{"formula": "β-Si3N4", "sg": "P63/m", "case": "Ta on Si's site, net spin 0 μB at charge -1 and 1 μB at charge -2", "xc": "HISS", "remark": "the spin is unsure", "mass-weighted atomic displacement between the relaxed -1 and -2 charge states [amu^½ Å]": 1.76, "maximum displacement of any atom between the q = -1 and q = -2 geometries [Å]": 0.17}